DFT results

PBEsol on rescaled r2SCAN geometries predicts that a free-standing [110] NW (diameter 1.21 nm) of IrAl in Pm-3m (longitudinal transport at 300 K, one 36-atom Al₁₈Ir₁₈ unit per period) (remark: not checked against measurements; functionals differ widely on its moments) has a ballistic conductance at E − E_F = -0.2 eV of 8.65 G₀, a ballistic conductance at E − E_F = -0.1 eV of 10.1 G₀, a ballistic conductance at E − E_F = +0.1 eV of 9.19 G₀ and a ballistic conductance at E − E_F = +0.2 eV of 6.99 G₀.

PBEsol on rescaled r2SCAN geometries predicts that a free-standing [0001] NW (diameter 0.76 nm) of molybdenum phosphide in P-6m2 (longitudinal transport at 300 K, one 10-atom Mo₅P₅ unit per period) (remark: not checked against measurements; functionals differ widely on its moments) has a ballistic conductance of 3.61 G₀, a ballistic conductance per unit cross-sectional area of 0.626 ×10¹⁵ S/m², a specific ballistic conductance (G/A) divided by its bulk value of 0.826, a bulk-normalized conductivity (CRTA, same τ as bulk) of 0.538 and a majority-spin fraction of the ballistic conductance of 53 %.

r2SCAN gives a free-standing [001] NW (diameter 1.28 nm) of molybdenum disilicide in I4/mmm (longitudinal transport at 300 K, one 75-atom Mo₂₅Si₅₀ unit per period) (remark: not checked against measurements; magnetic here, unlike the bulk, perhaps spuriously; functionals differ widely on its moments; its moments gain little, and may vanish with more k-points; the k-mesh may miscount a channel) a ballistic conductance at E − E_F = -0.2 eV of 8.37 G₀, a ballistic conductance at E − E_F = -0.1 eV of 6.35 G₀, a ballistic conductance at E − E_F = +0.1 eV of 6.76 G₀ and a ballistic conductance at E − E_F = +0.2 eV of 6.77 G₀.

PBEsol on rescaled r2SCAN geometries predicts that a free-standing [110] NW (diameter 0.63 nm) of nickel disilicide in Fm-3m (longitudinal transport at 300 K, one 9-atom Ni₃Si₆ unit per period) (remark: not checked against measurements) has a ballistic conductance of 4.71 G₀, a ballistic conductance per unit cross-sectional area of 1.18 ×10¹⁵ S/m², a specific ballistic conductance (G/A) divided by its bulk value of 2.03 and a bulk-normalized conductivity (CRTA, same τ as bulk) of 2.52.

PBEsol + non-self-consistent spin-orbit coupling on rescaled r2SCAN geometries predicts that a free-standing [001] NW (diameter 0.44 nm) of platinum silicide in Pnma (longitudinal transport at 300 K, one 6-atom Pt₃Si₃ unit per period) (remark: not checked against measurements; partly reconstructed from the ideal cut) has a ballistic conductance at E − E_F = -0.2 eV of 1.14 G₀, a ballistic conductance at E − E_F = -0.1 eV of 0.266 G₀, a ballistic conductance at E − E_F = +0.1 eV of 0.241 G₀ and a ballistic conductance at E − E_F = +0.2 eV of 0.940 G₀.

r2SCAN on rescaled PBEsol geometries gives a free-standing 0.58 nm diameter [0001] nanowire of Co in P63/mmc (10 atoms per repeat, 300 K, current along the wire) (remark: not checked against measurements; a lower magnetic state may have been missed; another spin state competes) a ballistic conductance at E − E_F = -0.2 eV of 4.58 G₀, a ballistic conductance at E − E_F = -0.1 eV of 4.49 G₀, a ballistic conductance at E − E_F = +0.1 eV of 4.78 G₀ and a ballistic conductance at E − E_F = +0.2 eV of 5.59 G₀.

PBEsol + non-self-consistent spin-orbit coupling on rescaled r2SCAN geometries gives a free-standing [100] NW (diameter 0.87 nm) of elemental silver in Fm-3m (14 atoms per unit cell, T = 300 K, transport along the wire axis) (remark: not checked against measurements) a ballistic conductance of 6.77 G₀, a ballistic conductance per unit cross-sectional area of 0.913 ×10¹⁵ S/m², a specific ballistic conductance (G/A) divided by its bulk value of 1.05 and a bulk-normalized conductivity (CRTA, same τ as bulk) of 0.772.

r2SCAN gives a free-standing [2-1-10] NW (diameter 0.44 nm) of osmium in P6₃/mmc (3 atoms per unit cell, T = 300 K, transport along the wire axis) (remark: not checked against measurements; magnetic here, unlike the bulk, perhaps spuriously; another spin state competes) a ballistic conductance of 1.62 G₀, a ballistic conductance per unit cross-sectional area of 0.818 ×10¹⁵ S/m², a specific ballistic conductance (G/A) divided by its bulk value of 0.697, a bulk-normalized conductivity (CRTA, same τ as bulk) of 0.435 and a majority-spin fraction of the ballistic conductance of 54 %.

RPBE on rescaled r2SCAN geometries gives a free-standing [111] NW (diameter 0.77 nm) of gold in Fm-3m (19 atoms per unit cell, T = 300 K, transport along the wire axis) (remark: not checked against measurements; partly reconstructed from the ideal cut) a ballistic conductance of 3.91 G₀, a ballistic conductance per unit cross-sectional area of 0.626 ×10¹⁵ S/m², a specific ballistic conductance (G/A) divided by its bulk value of 0.766 and a bulk-normalized conductivity (CRTA, same τ as bulk) of 0.503.

PBEsol on rescaled r2SCAN geometries gives a free-standing [111] NW (diameter 1.73 nm) of tantalum metal in Im-3m (37 atoms per unit cell, T = 300 K, transport along the wire axis) (remark: not checked against measurements; functionals differ widely on its moments; its moments gain little, and may vanish with more k-points; the k-mesh may miscount a channel) a ballistic conductance at E − E_F = -0.2 eV of 23.4 G₀, a ballistic conductance at E − E_F = -0.1 eV of 24.5 G₀, a ballistic conductance at E − E_F = +0.1 eV of 24.3 G₀ and a ballistic conductance at E − E_F = +0.2 eV of 25.1 G₀.

r2SCAN predicts that a free-standing [100] NW (diameter 1 nm) of iridium in Fm-3m (21 atoms per unit cell, T = 300 K, transport along the wire axis) (remark: not checked against measurements) has a ballistic conductance of 8.78 G₀, a ballistic conductance per unit cross-sectional area of 0.873 ×10¹⁵ S/m², a specific ballistic conductance (G/A) divided by its bulk value of 0.431 and a bulk-normalized conductivity (CRTA, same τ as bulk) of 0.204.

RPBE on rescaled r2SCAN geometries gives a free-standing [100] NW (diameter 1.65 nm) of tungsten disilicide in I4/mmm (longitudinal transport at 300 K, one 51-atom W₁₇Si₃₄ unit per period) (remark: not checked against measurements; functionals differ widely on its moments; the k-mesh may miscount a channel) a ballistic conductance at E − E_F = -0.2 eV of 11.0 G₀, a ballistic conductance at E − E_F = -0.1 eV of 11.1 G₀, a ballistic conductance at E − E_F = +0.1 eV of 5.99 G₀ and a ballistic conductance at E − E_F = +0.2 eV of 7.11 G₀.

PBEsol on rescaled r2SCAN geometries predicts that a free-standing [100] NW (diameter 1.17 nm) of ruthenium aluminide in Pm-3m (longitudinal transport at 300 K, one 24-atom Al₁₂Ru₁₂ unit per period) (remark: not checked against measurements; functionals differ widely on its moments) has a ballistic conductance at E − E_F = -0.2 eV of 16.2 G₀, a ballistic conductance at E − E_F = -0.1 eV of 14.8 G₀, a ballistic conductance at E − E_F = +0.1 eV of 14.0 G₀ and a ballistic conductance at E − E_F = +0.2 eV of 11.0 G₀.

RPBE on rescaled r2SCAN geometries gives a free-standing [110] NW (diameter 1.15 nm) of copper in Fm-3m (23 atoms per unit cell, T = 300 K, transport along the wire axis) (remark: not checked against measurements) a ballistic conductance at E − E_F = -0.2 eV of 16.5 G₀, a ballistic conductance at E − E_F = -0.1 eV of 15.2 G₀, a ballistic conductance at E − E_F = +0.1 eV of 15.8 G₀ and a ballistic conductance at E − E_F = +0.2 eV of 15.4 G₀.

PBEsol on rescaled r2SCAN geometries gives a free-standing [110] NW (diameter 0.81 nm) of zirconium mononitride in Fm-3m (longitudinal transport at 300 K, one 14-atom Zr₇N₇ unit per period) (remark: not checked against measurements; another spin state competes) a ballistic conductance of 3.35 G₀, a ballistic conductance per unit cross-sectional area of 0.507 ×10¹⁵ S/m², a specific ballistic conductance (G/A) divided by its bulk value of 0.442, a bulk-normalized conductivity (CRTA, same τ as bulk) of 0.135 and a majority-spin fraction of the ballistic conductance of 63 %.

RPBE on rescaled r2SCAN geometries predicts that a free-standing 0.48 nm diameter [001] nanowire of CuAl2 in I4/mcm (6 atoms per repeat, as Al4Cu2, 300 K, current along the wire) (remark: not checked against measurements; gapped, so only thermal carriers conduct and the value is very unsure) has a ballistic conductance of 1.01 G₀, a ballistic conductance per unit cross-sectional area of 0.417 ×10¹⁵ S/m², a specific ballistic conductance (G/A) divided by its bulk value of 0.369 and a bulk-normalized conductivity (CRTA, same τ as bulk) of 0.185.

PBEsol + non-self-consistent spin-orbit coupling on rescaled r2SCAN geometries predicts that a free-standing 0.84 nm diameter [100] nanowire of RhSi in P213 (20 atoms per repeat, as Rh10Si10, 300 K, current along the wire) (remark: not checked against measurements) has a ballistic conductance of 2.46 G₀, a ballistic conductance per unit cross-sectional area of 0.349 ×10¹⁵ S/m², a specific ballistic conductance (G/A) divided by its bulk value of 3.66 and a bulk-normalized conductivity (CRTA, same τ as bulk) of 2.62.

PBEsol on rescaled r2SCAN geometries gives a free-standing [100] NW (diameter 1.06 nm) of niobium metal in Im-3m (16 atoms per unit cell, T = 300 K, transport along the wire axis) (remark: not checked against measurements; the k-mesh may miscount a channel; run without spin, though it may be magnetic) a ballistic conductance at E − E_F = -0.2 eV of 11.3 G₀, a ballistic conductance at E − E_F = -0.1 eV of 11.1 G₀, a ballistic conductance at E − E_F = +0.1 eV of 13.1 G₀ and a ballistic conductance at E − E_F = +0.2 eV of 18.0 G₀.

r2SCAN predicts that a free-standing 0.8 nm diameter [100] nanowire of TaAs in I41md (10 atoms per repeat, as Ta5As5, 300 K, current along the wire) (remark: not checked against measurements) has a ballistic conductance of 2.04 G₀, a ballistic conductance per unit cross-sectional area of 0.314 ×10¹⁵ S/m², a specific ballistic conductance (G/A) divided by its bulk value of 7.68 and a bulk-normalized conductivity (CRTA, same τ as bulk) of 8.92.

r2SCAN gives a free-standing 0.46 nm diameter [10-10] nanowire of WC in P-6m2 (8 atoms per repeat, as W4C4, 300 K, current along the wire) (remark: not checked against measurements; partly reconstructed from the ideal cut) a ballistic conductance at E − E_F = -0.2 eV of 0.0363 G₀, a ballistic conductance at E − E_F = -0.1 eV of 0.0008 G₀, a ballistic conductance at E − E_F = +0.1 eV of 0.0010 G₀ and a ballistic conductance at E − E_F = +0.2 eV of 0.0474 G₀.

RPBE on rescaled PBEsol geometries predicts that a free-standing 0.64 nm diameter [111] nanowire of CoAl in Pm-3m (14 atoms per repeat, as Al7Co7, 300 K, current along the wire) (remark: not checked against measurements) has a ballistic conductance at E − E_F = -0.2 eV of 3.42 G₀, a ballistic conductance at E − E_F = -0.1 eV of 2.50 G₀, a ballistic conductance at E − E_F = +0.1 eV of 4.74 G₀ and a ballistic conductance at E − E_F = +0.2 eV of 4.82 G₀.

r2SCAN gives a free-standing [110] NW (diameter 0.96 nm) of niobium arsenide in I4₁md (longitudinal transport at 300 K, one 20-atom Nb₁₀As₁₀ unit per period) (remark: not checked against measurements; partly reconstructed from the ideal cut) a ballistic conductance of 3.16 G₀, a ballistic conductance per unit cross-sectional area of 0.338 ×10¹⁵ S/m², a specific ballistic conductance (G/A) divided by its bulk value of 6.02 and a bulk-normalized conductivity (CRTA, same τ as bulk) of 5.06.

r2SCAN gives a free-standing [100] NW (diameter 1.09 nm) of nickel monosilicide in Pnma (longitudinal transport at 300 K, one 40-atom Ni₂₀Si₂₀ unit per period) (remark: not checked against measurements; partly reconstructed from the ideal cut) a ballistic conductance of 3.99 G₀, a ballistic conductance per unit cross-sectional area of 0.332 ×10¹⁵ S/m², a specific ballistic conductance (G/A) divided by its bulk value of 0.513 and a bulk-normalized conductivity (CRTA, same τ as bulk) of 0.208.

PBEsol on rescaled r2SCAN geometries gives a free-standing [100] NW (diameter 0.6 nm) of tantalum phosphide in I4₁md (longitudinal transport at 300 K, one 6-atom Ta₃P₃ unit per period) (remark: not checked against measurements) a ballistic conductance of 5.00 G₀, a ballistic conductance per unit cross-sectional area of 1.38 ×10¹⁵ S/m², a specific ballistic conductance (G/A) divided by its bulk value of 27.1 and a bulk-normalized conductivity (CRTA, same τ as bulk) of 28.8.

RPBE on rescaled r2SCAN geometries gives a free-standing [100] NW (diameter 0.85 nm) of cobalt disilicide in Fm-3m (longitudinal transport at 300 K, one 24-atom Co₈Si₁₆ unit per period) (remark: not checked against measurements; functionals differ widely on its moments) a ballistic conductance of 2.36 G₀, a ballistic conductance per unit cross-sectional area of 0.315 ×10¹⁵ S/m², a specific ballistic conductance (G/A) divided by its bulk value of 0.401, a bulk-normalized conductivity (CRTA, same τ as bulk) of 0.120 and a max(G_up, G_down)/G_total in the ballistic limit of 52 %.

PBEsol on rescaled r2SCAN geometries gives a free-standing [110] NW (diameter 1.21 nm) of titanium mononitride in Fm-3m (longitudinal transport at 300 K, one 36-atom Ti₁₈N₁₈ unit per period) (remark: not checked against measurements) a ballistic conductance of 5.47 G₀, a ballistic conductance per unit cross-sectional area of 0.376 ×10¹⁵ S/m², a specific ballistic conductance (G/A) divided by its bulk value of 0.297, a bulk-normalized conductivity (CRTA, same τ as bulk) of 0.104 and a max(G_up, G_down)/G_total in the ballistic limit of 51 %.

RPBE on rescaled r2SCAN geometries predicts that a free-standing 0.61 nm diameter [2-1-10] nanowire of TaN in P-6m2 (8 atoms per repeat, as Ta4N4, 300 K, current along the wire) (remark: not checked against measurements) has a ballistic conductance at E − E_F = -0.2 eV of 2.08 G₀, a ballistic conductance at E − E_F = -0.1 eV of 2.87 G₀, a ballistic conductance at E − E_F = +0.1 eV of 2.95 G₀ and a ballistic conductance at E − E_F = +0.2 eV of 2.26 G₀.

PBEsol on rescaled r2SCAN geometries gives a free-standing [110] NW (diameter 0.76 nm) of titanium aluminide in P4/mmm (indices of the four-atom cell, 8 atoms per repeat, as Al4Ti4, 300 K, current along the wire) (remark: not checked against measurements) a ballistic conductance at E − E_F = -0.2 eV of 5.26 G₀, a ballistic conductance at E − E_F = -0.1 eV of 5.25 G₀, a ballistic conductance at E − E_F = +0.1 eV of 5.09 G₀ and a ballistic conductance at E − E_F = +0.2 eV of 5.53 G₀.

r2SCAN predicts that a free-standing [110] NW (diameter 0.8 nm) of tungsten in Im-3m (14 atoms per unit cell, T = 300 K, transport along the wire axis) (remark: not checked against measurements; magnetic here, unlike the bulk, perhaps spuriously; functionals differ widely on its moments; another spin state competes; the k-mesh may miscount a channel) has a ballistic conductance at E − E_F = -0.2 eV of 7.46 G₀, a ballistic conductance at E − E_F = -0.1 eV of 6.16 G₀, a ballistic conductance at E − E_F = +0.1 eV of 5.84 G₀ and a ballistic conductance at E − E_F = +0.2 eV of 6.07 G₀.

RPBE on rescaled r2SCAN geometries gives a free-standing [100] NW (diameter 1.03 nm) of aluminum in Fm-3m (21 atoms per unit cell, T = 300 K, transport along the wire axis) (remark: not checked against measurements) a ballistic conductance at E − E_F = -0.2 eV of 17.5 G₀, a ballistic conductance at E − E_F = -0.1 eV of 17.0 G₀, a ballistic conductance at E − E_F = +0.1 eV of 14.9 G₀ and a ballistic conductance at E − E_F = +0.2 eV of 14.5 G₀.